Task: estimate the r²SCAN+rVV10 in VASP result for NH on a (2×2)-O overlayer at hcp hollows on Ru(0001), θ_O = 1/4 ML (coverage 0.99 per nm², intact) (remark: not checked against measurements).
Answer: E_slab+ads − E_slab − E_ads,free -4.72 eV

Q: What does RPBE//rev-vdW-DF2 give for TiF4 adsorbed on Si-terminated C49-TiSi2(021) (axes a < c < b) (remark: the same calculation in rev-vdW-DF2 missed its lab check)?
A: The chemisorption or physisorption energy (negative if bound) is 0.17 eV and the ΔE_f (vs. Ti(s), HF(g), H2(g)) is -5.52 eV.

Task: estimate the ωB97M-V//r²SCAN+rVV10 result for HCHO on OH/H-terminated Si(100)-(2×1), one of each per dimer, with the OH groups all on one side of the dimer row (coverage 0.85 per nm², intact) (remark: not checked against measurements; at best metastable, as a reacted form is lower in r2SCAN+rVV10).
Answer: E_slab+ads − E_slab − E_ads,free -0.48 eV

Q: What does RPBE-D3//r²SCAN+rVV10 give for SiMe3(NMe2) adsorbed on α-cristobalite SiO2(101) with 4.9 F per nm² (coverage 0.61 per nm², intact) (remark: not checked against measurements)?
A: The E_slab+ads − E_slab − E_ads,free is -0.36 eV.

Q: What does ωB97M-V//r²SCAN+rVV10 give for AlMe2(OiPr) adsorbed on β-Si3N4(0001) with 6.0 NH2 and 6.0 NH per nm² (coverage 0.67 per nm², intact) (remark: not checked against measurements; counts from the monomer, though the vapour can be largely dimers)?
A: The E_slab+ads − E_slab − E_ads,free is -1.83 eV.

Task: estimate the RPBE//rev-vdW-DF2 result for the H2O adsorbate on Ir(211) (remark: the same calculation in rev-vdW-DF2 missed its lab check).
Answer: chemisorption or physisorption energy (negative if bound) -0.29 eV

Q: What does RPA@PBEsol//r²SCAN+rVV10 give for H adatom on clean Cu(111) (coverage 1.14 per nm²)?
A: The E_slab+ads − E_slab − E_ads,free is -2.51 eV.

Task: estimate the optB88-vdW//rev-vdW-DF2 result for HMe-amd adsorbed on Co/Si-terminated CoSi(100) (HMe-amd: N,N'-dimethylacetamidine) (remark: the same calculation in rev-vdW-DF2 missed its lab check).
Answer: chemisorption or physisorption energy (negative if bound) -1.91 eV and ΔE_f (vs. CH4(g), NH3(g), H2(g)) 2.58 eV

Task: estimate the RPBE-D3//r²SCAN+rVV10 result for SiH4 adsorbate on a fluorinated wurtzite-type ZnO(10-10) slab, 11.9 F atoms/nm² (coverage 0.75 per nm², intact) (remark: not checked against measurements; the surface is metastable, as it has a lower form).
Answer: E_slab+ads − E_slab − E_ads,free -0.26 eV

Q: What does ωB97M-V//r²SCAN+rVV10 give for SiH2(NEt2)2 adsorbed on hydroxylated monoclinic ZrO2(-111), with 4.5 bridging OH per nm² (coverage 0.75 per nm², intact) (remark: not checked against measurements; a bond of the surface opens)?
A: The E_slab+ads − E_slab − E_ads,free is -1.94 eV.

Q: What does rev-vdW-DF2 give for NH-precovered Mo(110) (10.7 NH per nm²) with adsorbed MoCl4 (1.12 nm² cell) (remark: this method missed its lab check on clean surfaces; the layer rearranges into a higher form than its reference, and a lower one may exist; an adsorbed state may be short-lived)?
A: The chemisorption or physisorption energy (negative if bound) is -2.48 eV.

Task: estimate the rev-vdW-DF2//r²SCAN+rVV10 result for amorphous InGaZnO4 bearing 6.9 OH per nm², with adsorbed CHF3 (coverage 0.86 per nm², intact) (remark: not checked against measurements; one small patch, and a learned potential made the glass; the surface is metastable, as it has a lower form).
Answer: E_slab+ads − E_slab − E_ads,free -0.41 eV